DFT results

an extra Ta atom in amorphous InGaZnO4, charge +5, mean over cells' lowest sites
functional: r²SCAN
remark: a learned potential made the glass
q_Bader(Ta): 3.04 e
total spin magnetic moment: 0.0 μ_B

pristine Ta(110), surface Ta atom (bonded to 10 Ta, and to 2 O of the adsorbate; 0.1 Å above the adsorbate-free surface's top heavy atom) beside intact adsorbed acetic acid, adsorbate coverage of 0.81 per nm²
functional: r2SCAN on r2SCAN+rVV10 geometries
remark: at best metastable, as a reacted form is lower
atoms-in-molecules (AIM) charge on Ta in the ground state: 0.29 e
Bader charge on Ta in the core-hole state, including the charge of the hole: -0.38 e

clean monoclinic HfO2(-111) slab, Ta atom (bonded to 5 N, and to O of the surface) of intact adsorbed Ta(NMe2)5, adsorbate coverage of 0.76 per nm²
functional: r2SCAN on r2SCAN+rVV10 geometries
remark: partly dissociated, with a bond stretched by over 18%
atoms-in-molecules (AIM) charge on Ta in the ground state: 2.66 e
Bader charge on Ta in the core-hole state, including the charge of the hole: 2.38 e
number of electrons gained by the adsorbate on core-hole formation from Bader analysis, which overestimates the charge transfer: 0.28